First-principles data

With r2SCANh, we obtain for Ba4Ti3O10 (Fmm2) a static permittivity of 35.0.
Calculations on NaZnAsO4 (P63) with r2SCANh yield a static permittivity of 7.4.
With B3LYP, we obtain for AgAlTe2 (silver aluminium telluride) (I-42d, #122) a static permittivity of 9.5.
With HSEsol, we obtain for NaMgPS4 (I-4, #82) a static permittivity of 7.0.
With HSE06 hybrid DFT, we obtain for Li3Zn2SbO6 (C2/m, #12) a static permittivity of 21.3.
With r2SCAN+U, we obtain for Zn2WO4 (C2/c, #15) a static permittivity of 19.6.
With r2SCAN meta-GGA, we obtain for zinc-blende beryllium sulphide a static permittivity of 7.1.
Calculations on Li2ZnGeO4 (lithium zinc germanate) (Pmn21, #31) with r2SCANh yield a static permittivity of 6.4.